Calculated properties

[r2SCAN] w-aluminum nitride, nitrogen vacancy paired with a zinc-on-aluminum substitution, charge state +2: mean Bader charge on 2 Al atoms at 3.8 Å from the defect centre = 2.41 e, Bader charge on a single N atom at 3.8 Å from the defect centre = -2.41 e, mean Bader charge on 2 N atoms at 4.1 Å from the defect centre = -2.41 e, Bader charge on a single N atom at 5.3 Å from the defect centre = -2.45 e